SrCaY₄O₈ (Amm2), +1.2% biaxial strain in the (001) plane by HSE06 => calculated smallest direct gap 4.778 eV
Ti₅Ge₃O (P6₃/mcm) by MACE-MPA-0 (machine-learned potential) => formation energy -1.2 eV/atom
Ba₂AlAgO₄ (P4/mmm) by r2SCAN (remark: doubtful) => hole mass (harmonic mean over directions) 1.466 m_e
Fe₃CoNi₁₂ (P4/mmm) by MEAM (force field) => elastic constant C44 112.5 GPa, Poisson's ratio (Hill average) 0.286, longitudinal speed of sound in a polycrystal 6.001 km/s, transverse speed of sound in a polycrystal 3.284 km/s, elastic Debye temperature 487.8 K